crystal; system; theory; remark; result
Sb-doped ZnO (P63mc, 1.39% of Zn sites substituted, 5.9×10²⁰ cm⁻³); periodic array of neutral dopants, at the undoped r2SCAN lattice, site symmetry 3m, no spin-orbit coupling; LAK on r2SCAN geometries; "not checked against measurements; another form is close in energy, and other methods may prefer it"; "calculated mean energy of the in-gap impurity band above the valence band maximum 0.63 eV; calculated in-gap impurity band minimum (energy above the VBM) 0.47 eV; calculated upper edge of the in-gap impurity band relative to the VBM 0.66 eV; fractional occupation of the impurity band in the band gap 100 %; Sb site-projected character of the impurity band (IB) within the bandgap 25 %; contribution of the atoms neighboring Sb to the in-gap impurity band 51 %"
In2O3 (Ia-3) with Si on 6.25% of the In sites (1.9×10²¹ cm⁻³); periodic array of neutral dopants, site beside 6 O, at the undoped r2SCAN lattice, site symmetry -3, no spin-orbit coupling; LAK on r2SCAN geometries; "not checked against measurements; another form is close in energy, and other methods may prefer it"; "calculated mean energy of the in-gap impurity band above the valence band maximum 0.08 eV; calculated in-gap impurity band minimum (energy above the VBM) 0.00 eV; calculated upper edge of the in-gap impurity band relative to the VBM 0.14 eV; fractional occupation of the impurity band in the band gap 100 %; Si site-projected character of the impurity band (IB) within the bandgap 0.0 %; contribution of the atoms neighboring Si to the in-gap impurity band 61 %"
Se-doped ZnO (P63mc, 2.78% of O sites substituted, 1.2×10²¹ cm⁻³); periodic array of neutral dopants, at the undoped r2SCAN lattice, no spin-orbit coupling; HSE06 on r2SCAN geometries; "not checked against measurements; the valence band edge is ill-defined"; "calculated mean energy of the in-gap impurity band above the valence band maximum 0.31 eV; calculated in-gap impurity band minimum (energy above the VBM) 0.18 eV; calculated upper edge of the in-gap impurity band relative to the VBM 0.45 eV; fractional occupation of the impurity band in the band gap 100 %; Se site-projected character of the impurity band (IB) within the bandgap 31 %; contribution of the atoms neighboring Se to the in-gap impurity band 16 %"
GaAs (F-43m) with O on 3.12% of the As sites (6.9×10²⁰ cm⁻³); periodic array of neutral dopants, at the undoped r2SCAN lattice, no spin-orbit coupling; TASK on r2SCAN geometries; "not checked against measurements; its carriers are neither clearly free nor bound"; "calculated mean energy of the in-gap impurity band above the valence band maximum 1.25 eV; calculated in-gap impurity band minimum (energy above the VBM) 0.55 eV; calculated upper edge of the in-gap impurity band relative to the VBM 1.41 eV; fractional occupation of the impurity band in the band gap 50 %; O site-projected character of the impurity band (IB) within the bandgap 8 %; contribution of the atoms neighboring O to the in-gap impurity band 35 %"
Sn-doped ZnO (P63mc, 2.78% of Zn sites substituted, 1.2×10²¹ cm⁻³); periodic array of neutral dopants, at the undoped r2SCAN lattice, no spin-orbit coupling; HSE06 on r2SCAN geometries; not checked against measurements; "calculated mean energy of the in-gap impurity band above the valence band maximum 2.29 eV; calculated in-gap impurity band minimum (energy above the VBM) 1.73 eV; calculated upper edge of the in-gap impurity band relative to the VBM 2.40 eV; fractional occupation of the impurity band in the band gap 100 %; Sn site-projected character of the impurity band (IB) within the bandgap 27 %; contribution of the atoms neighboring Sn to the in-gap impurity band 44 %"
Ta-doped ZnO (P63mc, 2.78% of Zn sites substituted, 1.2×10²¹ cm⁻³); periodic array of neutral dopants, at the undoped r2SCAN lattice, site symmetry 3m, no spin-orbit coupling; HSE06 on r2SCAN geometries; "not checked against measurements; its carriers are neither clearly free nor bound"; "calculated mean energy of the in-gap impurity band above the valence band maximum 1.94 eV; calculated in-gap impurity band minimum (energy above the VBM) 1.50 eV; calculated upper edge of the in-gap impurity band relative to the VBM 2.02 eV; fractional occupation of the impurity band in the band gap 100 %; Ta site-projected character of the impurity band (IB) within the bandgap 3 %; contribution of the atoms neighboring Ta to the in-gap impurity band 2 %"
4H-SiC (space group P6₃mc) with 0.781% of the C atoms replaced by Sn (3.8×10²⁰ cm⁻³); periodic array of neutral dopants, site beside 4 Si (hexagonal), at the undoped r2SCAN lattice, site symmetry 3m, no spin-orbit coupling; TASK on r2SCAN geometries; "not checked against measurements; another form is close in energy, and other methods may prefer it"; "calculated mean energy of the in-gap impurity band above the valence band maximum 0.79 eV; calculated in-gap impurity band minimum (energy above the VBM) 0.58 eV; calculated upper edge of the in-gap impurity band relative to the VBM 1.12 eV; fractional occupation of the impurity band in the band gap 100 %; Sn site-projected character of the impurity band (IB) within the bandgap 33 %; contribution of the atoms neighboring Sn to the in-gap impurity band 19 %"
Sn-doped ZnO (P63mc, 6.25% of Zn sites substituted, 2.6×10²¹ cm⁻³); periodic array of neutral dopants, at the undoped r2SCAN lattice, no spin-orbit coupling; TASK on r2SCAN geometries; not checked against measurements; "calculated mean energy of the in-gap impurity band above the valence band maximum 1.30 eV; calculated in-gap impurity band minimum (energy above the VBM) 0.61 eV; calculated upper edge of the in-gap impurity band relative to the VBM 1.53 eV; fractional occupation of the impurity band in the band gap 100 %; Sn site-projected character of the impurity band (IB) within the bandgap 26 %; contribution of the atoms neighboring Sn to the in-gap impurity band 53 %"
SiGe:N (F-43m, N_N = 7.3×10²⁰ cm⁻³, 3.12% of Si sites); ordered alloy, periodic array of neutral dopants, at the undoped r2SCAN lattice, no spin-orbit coupling; TASK on r2SCAN geometries; not checked against measurements; "calculated mean energy of the in-gap impurity band above the valence band maximum 0.62 eV; calculated in-gap impurity band minimum (energy above the VBM) 0.10 eV; calculated upper edge of the in-gap impurity band relative to the VBM 0.78 eV; fractional occupation of the impurity band in the band gap 50 %; N site-projected character of the impurity band (IB) within the bandgap 14 %; contribution of the atoms neighboring N to the in-gap impurity band 37 %"
P-doped 2H-MoTe2 (P63/mmc, 6.25% of Te sites substituted, 1.6×10²¹ cm⁻³); bulk layered crystal, periodic array of neutral dopants, at the undoped r2SCAN+rVV10 lattice, no spin-orbit coupling; LAK on r2SCAN+rVV10 geometries; "not checked against measurements; its carriers are neither clearly free nor bound; the valence band edge is ill-defined"; "calculated mean energy of the in-gap impurity band above the valence band maximum 0.14 eV; calculated in-gap impurity band minimum (energy above the VBM) -0.23 eV; calculated upper edge of the in-gap impurity band relative to the VBM 0.62 eV; fractional occupation of the impurity band in the band gap 50 %; P site-projected character of the impurity band (IB) within the bandgap 13 %; contribution of the atoms neighboring P to the in-gap impurity band 47 %"
antimony-doped R3m InGaZnO4 with a dopant concentration of 1.4×10²¹ cm⁻³ (11.1% of the zinc sites); crystal with Ga and Zn in separate layers, periodic array of neutral dopants, at the undoped r2SCAN lattice, no spin-orbit coupling; HSE06 on r2SCAN geometries; not checked against measurements; "calculated mean energy of the in-gap impurity band above the valence band maximum 1.80 eV; calculated in-gap impurity band minimum (energy above the VBM) 1.48 eV; calculated upper edge of the in-gap impurity band relative to the VBM 1.88 eV; fractional occupation of the impurity band in the band gap 100 %; Sb site-projected character of the impurity band (IB) within the bandgap 32 %; contribution of the atoms neighboring Sb to the in-gap impurity band 49 %"